Simulation summary

According to HISS, interstitial oxygen (Oᵢ) in ordered Hf₀.₅Zr₀.₅O₂ [Pc, #7] (net spin 0 μB at charge 0 and 1 μB at charge -1) (remark: a lower electronic state was found; one charge is never the lowest (negative U); from an extrapolated curve; such barriers missed their lab check, and real ones can be far lower) has a classical barrier to electron trapping by the defect in charge state 0, from configuration-coordinate curves of 0.15 eV and a ΔEb for e⁻ capture (Marcus), initial charge state 0 of 0.06 eV.
According to HSE06, a technetium atom occupying an aluminum lattice site (Tc_{Al}) in α-alumina (net spin 3 μB at charge +1 and 2 μB at charge 0) (remark: from an extrapolated curve; such barriers missed their lab check, and real ones can be far lower) has a classical barrier to electron trapping by the defect in charge state +1, from configuration-coordinate curves of 2.36 eV.